Simulation summary

At the MACE-MPA-0 (machine-learned potential) level, Co3Ge2Te2 [R-3m] (remark: doubtful: it relaxed to a cell whose proportions differ from the given one's by over 8%) shows a ΔHf of 0.12 eV per atom.

At the rVV10 level, ReHf2S3Se3 [No. 8] shows a ΔHf of -0.97 eV per atom.